DFT results

According to r²SCAN, CuRh4Zr3 (space group #47) has a mean Zr Bader volume of 12.8 Å^3, a mean Rh Bader volume of 19.8 Å^3 and a mean Cu Bader volume of 12.9 Å^3.
At the r²SCAN level, K3NbO9P2 (space group #14) shows a mean K Bader volume of 19.6 Å^3, a mean Nb Bader volume of 9.3 Å^3, a mean P Bader volume of 2.9 Å^3 and a mean O Bader volume of 16.4 Å^3.
At the r²SCAN level, Ca15Sr (space group #123) shows a mean Sr Bader volume of 32.2 Å^3 and a mean Ca Bader volume of 44.6 Å^3.
According to r²SCAN, La10Ge3P3 (space group #189) has a mean La Bader volume of 26.2 Å^3, a mean Ge Bader volume of 33.7 Å^3 and a mean P Bader volume of 30.6 Å^3.
At the r2SCAN+U+rVV10 level, MnPb2I6 (space group #162) shows a mean Pb Bader volume of 26.6 Å^3, a mean Mn Bader volume of 14.1 Å^3 and a mean I Bader volume of 48.3 Å^3.
At the r2SCAN+rVV10 level, MgK2P2S6 (space group #14) shows a mean K Bader volume of 21.9 Å^3, a mean Mg Bader volume of 5.9 Å^3, a mean P Bader volume of 10.8 Å^3 and a mean S Bader volume of 32.6 Å^3.
According to r²SCAN, NiCaSi (space group #198) has a mean Ca Bader volume of 14.3 Å^3, a mean Ni Bader volume of 20.9 Å^3 and a mean Si Bader volume of 21.6 Å^3.
At the r²SCAN level, La2Cu4AgGe3 (space group P-4m2) shows a mean La Bader volume of 21.7 Å^3, a mean Cu Bader volume of 15.0 Å^3, a mean Ag Bader volume of 19.3 Å^3 and a mean Ge Bader volume of 20.4 Å^3.
At the r²SCAN level, Ni4Ti3 (space group #148) shows a mean Ti Bader volume of 9.6 Å^3 and a mean Ni Bader volume of 15.3 Å^3.
According to r²SCAN, GaTa2N (space group #194) has a mean Ta Bader volume of 14.2 Å^3, a mean Ga Bader volume of 16.3 Å^3 and a mean N Bader volume of 9.9 Å^3.
At the r2SCAN+rVV10 level, C6H8N2O6 (space group #2) shows a mean C Bader volume of 7.2 Å^3, a mean H Bader volume of 2.7 Å^3, a mean O Bader volume of 16.8 Å^3 and a mean N Bader volume of 14.5 Å^3.
At the r²SCAN level, ZrMg6Ca (space group #123) shows a mean Ca Bader volume of 16.4 Å^3, a mean Mg Bader volume of 18.8 Å^3 and a mean Zr Bader volume of 65.5 Å^3.
At the r2SCAN+rVV10 level, PdTe (space group #166) shows a mean Pd Bader volume of 17.7 Å^3 and a mean Te Bader volume of 27.6 Å^3.
According to r²SCAN, Ru2Sr2GeSi (space group #99) has a mean Sr Bader volume of 22.9 Å^3, a mean Ru Bader volume of 20.3 Å^3, a mean Ge Bader volume of 28.2 Å^3 and a mean Si Bader volume of 25.7 Å^3.
According to r²SCAN, FeMo5 (space group #65) has a mean Mo Bader volume of 15.6 Å^3 and a mean Fe Bader volume of 12.6 Å^3.
At the r2SCAN+U+rVV10 level, Sn2CrBaF8 (space group #2) shows a mean Ba Bader volume of 22.0 Å^3, a mean Cr Bader volume of 12.8 Å^3, a mean Sn Bader volume of 20.6 Å^3 and a mean F Bader volume of 13.4 Å^3.
At the r²SCAN level, V4GeC2 (space group #63) shows a mean V Bader volume of 9.3 Å^3, a mean Ge Bader volume of 18.6 Å^3 and a mean C Bader volume of 11.1 Å^3.
According to r²SCAN, Ga4Zr5 (space group #193) has a mean Zr Bader volume of 16.8 Å^3 and a mean Ga Bader volume of 22.7 Å^3.
At the r²SCAN level, Ta2Sr3O8 (space group #166) shows a mean Sr Bader volume of 17.2 Å^3, a mean Ta Bader volume of 11.4 Å^3 and a mean O Bader volume of 16.2 Å^3.
At the r²SCAN level, Pb3Zr5Se (space group #193) shows a mean Zr Bader volume of 17.3 Å^3, a mean Pb Bader volume of 30.8 Å^3 and a mean Se Bader volume of 22.5 Å^3.
According to r2SCAN+rVV10, Rb4GeSiTe6 (space group #1) has a mean Rb Bader volume of 30.8 Å^3, a mean Ge Bader volume of 20.7 Å^3, a mean Si Bader volume of 16.4 Å^3 and a mean Te Bader volume of 53.8 Å^3.
According to r²SCAN, Mg3In2Sn4 (space group C2/m) has a mean Mg Bader volume of 8.4 Å^3, a mean In Bader volume of 28.9 Å^3 and a mean Sn Bader volume of 34.7 Å^3.
At the r²SCAN level, rhombohedral Fe17Pr2 shows a mean Pr Bader volume of 19.2 Å^3 and a mean Fe Bader volume of 13.7 Å^3.
According to r²SCAN, Ta3Hf2Si4 (space group #14) has a mean Hf Bader volume of 14.2 Å^3, a mean Ta Bader volume of 15.1 Å^3 and a mean Si Bader volume of 18.1 Å^3.
At the r2SCAN+rVV10 level, C7H6O3S (space group #14) shows a mean C Bader volume of 8.8 Å^3, a mean H Bader volume of 5.7 Å^3, a mean O Bader volume of 15.2 Å^3 and a mean S Bader volume of 23.9 Å^3.
At the r²SCAN level, Pt2Pd8Cr (space group #12) shows a mean Cr Bader volume of 10.5 Å^3, a mean Pd Bader volume of 15.0 Å^3 and a mean Pt Bader volume of 16.6 Å^3.
At the r²SCAN level, Co4EuLiP4 (space group #123) shows a mean Li Bader volume of 3.5 Å^3, a mean Eu Bader volume of 18.1 Å^3, a mean Co Bader volume of 11.5 Å^3 and a mean P Bader volume of 17.7 Å^3.
According to r2SCAN+U, Cr2InBaO8 (space group #147) has a mean Ba Bader volume of 24.2 Å^3, a mean In Bader volume of 11.7 Å^3, a mean Cr Bader volume of 7.5 Å^3 and a mean O Bader volume of 16.6 Å^3.
According to r²SCAN, NiTiZr2 (space group #99) has a mean Zr Bader volume of 20.2 Å^3, a mean Ti Bader volume of 13.3 Å^3 and a mean Ni Bader volume of 18.7 Å^3.
According to r²SCAN, SnAgMg2 (space group #123) has a mean Mg Bader volume of 7.0 Å^3, a mean Ag Bader volume of 30.3 Å^3 and a mean Sn Bader volume of 37.4 Å^3.
According to r²SCAN, ZnAu3Pd4 (space group #139) has a mean Pd Bader volume of 15.5 Å^3, a mean Au Bader volume of 17.5 Å^3 and a mean Zn Bader volume of 11.3 Å^3.
At the r²SCAN level, In3ZnAg4Ba2 (space group #115) shows a mean Ba Bader volume of 28.5 Å^3, a mean Ag Bader volume of 26.4 Å^3, a mean Zn Bader volume of 21.1 Å^3 and a mean In Bader volume of 26.4 Å^3.